Mo6Ni3GaN2 [C2]; r²SCAN; shear elastic modulus 135 GPa; Young modulus 348 GPa
(NH4)3NaSn4F12 (1-10) [P1]; r²SCAN; surface energy per unit area 0.17 J/m²
Sr4Co3O10 [P21/c]; r²SCAN; bulk modulus 115 GPa
Ni3GaSb [Pnma]; HSE06; volume 13.9 Å³ per atom
CaGeO3 perovskite [Pnma], Cl_i defect; r2SCAN, against HSE06's band edges; donor level below the CBM 1.29 eV; acceptor ionization energy 3.32 eV; depth of the deepest CTL from the closest band edge 1.29 eV
Mo3Ge2Si4 (013) [Immm]; r²SCAN; work function φ 4.41 eV
MgCrN2 [P63/mmc]; HSE06; theoretical Eg^dir 1.49 eV
MoZn4In7Sn4Sb15Br [P1]; r2SCAN+rVV10; shear elastic modulus 21 GPa; Young modulus 55 GPa
AgMg2AlSe4 [I-42m]; HSE06; theoretical Eg 2.91 eV
Fe2Co [P-3m1], (10-14) surface; r²SCAN; surface energy per unit area 2.87 J/m²
ordered SnSe1.5S0.5 [C2]; HSE06; theoretical Eg 2.15 eV
MoCoIr2 (010) [Cmcm]; RPBE; H adsorption energy (RPBE) -0.57 eV; RPBE adsorption energy of OH -0.11 eV; energy of adsorption of H minus that of OH using the Hammer–Hansen–Nørskov revised PBE (RPBE) functional -0.46 eV